Computed values

The neutral Ga_In defect (site 3 of 3) in ordered In0.625Ga0.375As (space group P3m1) (32-atom cell) was studied in HSE06, where its calculated largest gap near EF equals 0.459 eV and its calculated gap between the highest occupied and lowest unoccupied levels equals 0.459 eV.

TiRhAs (space group F-43m) was studied in HSE06, where its G_Hill equals 65.82 GPa, its Hill Young's modulus EH equals 176.1 GPa, its stiffness matrix element C11 equals 242.1 GPa, its stiffness matrix element C12 equals 149.9 GPa, its stiffness matrix element C44 equals 83.57 GPa and its Poisson's ratio (Voigt–Reuss–Hill average) equals 0.338.

ScSbSeTe2 (space group C2/m) was studied in HSE06+D3, where its me* equals 0.50 m_0.

Within PBEsol, a (001)-oriented surface of SrIn2Bi (space group Pmmn) (15.2 Å film) is found to have a calculated band-gap energy of 0.00 eV.